Computed values

1. Ca2RhSi3 (P6/mmm): DFT (r2SCAN) formation energy -0.7 eV per atom
2. Ba2Th5Si12 (P6/mmm): r2SCAN+rVV10 formation energy -0.6 eV per atom
3. LiPt (Pm-3m): DFT (PBE) formation energy -0.5 eV per atom
4. UAl2Si2 (Cmmm): DFT (r2SCAN) formation energy -0.1 eV per atom
5. LiCl·H2O (Amm2): DFT (r2SCAN) formation energy -1.4 eV per atom; vs expt.: LiCl(H2O)1 (phase not stated): formation enthalpy = -170.31 kcal/mol (298 K)
6. Cu2ZrGeS4 (P2/m): DFT (r2SCAN) formation energy -0.8 eV per atom
7. Na2Al2Si3O10 (P-1): DFT (r2SCAN) formation energy -2.9 eV per atom; vs expt.: Na2Al2Si3O10 (phase not stated): formation enthalpy = -1242 kcal/mol (298 K)
8. Ca2CuCd2P3 (P63/mmc): r2SCAN+rVV10 formation energy -0.8 eV per atom
9. Ba2AuGe (Amm2): DFT (PBE) formation energy -0.6 eV per atom
10. Ni4Sb (C2/c): DFT (r2SCAN) formation energy 0.0 eV per atom
11. CaLaSi (P63/mmc): DFT (r2SCAN) formation energy -0.5 eV per atom
12. Tl2SiP2 (Ibam): r2SCAN+rVV10 formation energy 0.0 eV per atom
13. Th5GeS4 (I4/mmm): DFT (PBE) formation energy -1.6 eV per atom
14. ZrCu4In (F-43m): DFT (r2SCAN) formation energy -0.2 eV per atom
15. LaBi2SbO6 (P21): DFT (r2SCAN) formation energy -1.9 eV per atom
16. SrBe2Si2O7 (Pmn21): DFT (PBEsol) formation energy -2.9 eV per atom